Simulation summary

Formula; Symmetry; Functional; Remark; Formation energy referenced to the P6̄m2 phases of NbWS₂Se₂ and TaWS₂Se₂ [meV atom⁻¹]
TaNbW2S4Se4; P-6m2; r2SCAN+SOC; doubtful: it includes the strain energy of another functional's geometry; 0.005